Computed values

Task: estimate the hybrid DFT (HSE06) result for AlGa2SbAs2 in P3m1, No. 156 (+3% (10-10) biaxial strain) (remark: doubtful: the step to a band edge, which was taken from another method's bands, may not hold here).
Answer: calculated band gap Eg 0.00 eV

Q: What does DFT-PBE give for ordered Sn0.5Si0.5C in P-4m2, No. 115 (+1.6% (001) biaxial strain)?
A: The calculated band gap Eg is 1.28 eV.

Q: What does PBE+D3(BJ) give for HgPSe3 in C2/m, No. 12 (+1% (001) biaxial strain)?
A: The calculated band gap Eg is 0.00 eV.

Q: What does DFT-PBEsol give for ordered InP0.75As0.25 in I-42m, No. 121?
A: The calculated band gap Eg is 0.32 eV.

Task: estimate the DFT-PBE result for the strontium aluminum zirconium oxide SrAl2ZrO6 in P-3m1, No. 164.
Answer: calculated band gap Eg 2.31 eV

Q: What does optB88-vdW give for In3P2As in P-3m1, No. 164?
A: The calculated band gap Eg is 0.00 eV.

Task: estimate the DFT-PBEsol result for the lanthanum potassium oxide LaKO2 in P63/mmc, No. 194 (at a pressure of 1 GPa).
Answer: calculated band gap Eg 1.23 eV

Q: What does DFT-PBEsol give for ordered Ba0.5Sr0.5TiO3 in P4/mmm, No. 123 (-1.5% (110) biaxial strain)?
A: The calculated band gap Eg is 1.78 eV.
In the lab, Ba0.5Sr0.5TiO3 (alloy, Pm-3m) shows an optical gap of 3.96 eV (film).

Q: What does DFT-PBE give for the molybdenum silicide Mo5Si3 in I4/mcm, No. 140 (at the lattice parameters of Mo5Ge3)?
A: The calculated band gap Eg is 0.00 eV.
Experiment gives unstrained Mo5Si3 (I4/mcm) a band gap of 0 eV (metallic, no gap).

Task: estimate the HSE06+D4 result for ordered MgCl1.5Br0.5 in P-6m2, No. 187.
Answer: calculated band gap Eg 4.20 eV

Q: What does DFT (r2SCAN) give for Li3AuI4 in I4/mmm?
A: The calculated band gap Eg is 0.00 eV.

Task: estimate the DFT-PBEsol result for AuAl2Bi2 in C2/c (+1% uniaxial strain along [001], other dimensions held).
Answer: calculated band gap Eg 0.00 eV

Task: estimate the DFT-PBEsol result for the Ti-Ta-W compound TiTaW2 in P4/mmm, No. 123.
Answer: calculated band gap Eg 0.00 eV

Q: What does DFT-PBE give for the chromium cobalt arsenide CrCoAs in P-62m, No. 189 (remark: not the ground state)?
A: The calculated band gap Eg is 0.00 eV.

Task: estimate the HSE03 result for CuNbO3 in R3c.
Answer: calculated band gap Eg 1.77 eV
When CuNbO3 (C2/m) is measured, the band gap is 2.0 eV (approximate value).

Q: What does HSE06@PBE give for the cesium indium hafnium oxide CsInHf2O6 in P4/mmm, No. 123?
A: The calculated band gap Eg is 1.28 eV.